Calculated properties

We ran DFT-PBEsol on the titanium cobalt tin silicide Ti3Co3SnSi2 [P-62m, hexagonal] and found that its average DOS within approximately ±0.2 eV of the Fermi level is 0.754 states/eV per atom.